DFT results

[r2SCAN+rVV10] a shorted capacitor of tetragonal (P4mm) PbZr0.5Ti0.5O3 (001) between Rh(001) electrodes, 17 cation planes thick, ending in PbO, ordered alloy, fcc Rh strained to fit the film, single domain, at the interface that the polarization points toward (remark: not checked against measurements; the electrode is strained by up to 6.0%; an interface reacted): areal density of O(film)–Rh(electrode) contacts = 3.1 per nm², smallest interatomic separation between film-side O and electrode-side Rh = 2.00 Å, mean contact distance between the film's oxygen and the electrode's rhodium atoms = 2.00 Å, areal density of Pb(film)–Rh(electrode) contacts = 25.2 per nm², smallest interatomic separation between film-side Pb and electrode-side Rh = 2.76 Å, mean contact distance between the film's lead and the electrode's rhodium atoms = 3.03 Å